| Crystal | Space group | System | Functional | Formation energy from the elements [eV atom⁻¹] | lab value |
|---|---|---|---|---|---|
| LaCe2I2Br5 | I4/mmm | - | HSE06 | -1.9 | - |
| Eu2AlSiO6 | Fm-3m | - | r²SCAN | -3.3 | - |
| Co3CdN | Pm-3m | - | r²SCAN | 0.1 | - |
| RhSn | P213 | - | PBE | -0.4 | - |
| CaSn2F6 | P-1 | - | PBE | -2.8 | - |
| TiVN2 | R-3m | no spin | r²SCAN | -1.6 | - |
| CuInCr4S8 | F-43m | - | r²SCAN | -1.0 | - |
| Au2P5 | C2/m | - | r²SCAN | -0.1 | - |
| UXeF9 | P-1 | - | r²SCAN+D4 | -2.4 | - |
| Co3Ga2Sn | Cmmm | - | r²SCAN | -0.1 | - |
| Y2Co3Si8 | I4mm | - | r²SCAN | -0.5 | - |
| KHg3 | Pm-3m | - | r²SCAN | -0.2 | KHg3 (phase not stated): formation enthalpy = -20 kcal/mol, or -0.217 eV/atom (298 K) |